DFT results

LAK on r²SCAN geometries run on a-InGaZnO₄ model prepared by cooling at 3 K/ps, Ga atom (bonded to 4 O; 3.05 Å from the defect) at an O vacancy holding two H (charge 0; as two H on metals; the missing O was bonded to 1 In, 1 Ga and 1 Zn; nearest metals Zn at 2.1 Å, In at 2.1 Å, Zn at 2.7 Å, Ga at 3.0 Å and Ga at 3.1 Å) (remark: such values missed their lab check; a learned potential made the glass) finished: ⁷¹Ga C_Q = 12.4 MHz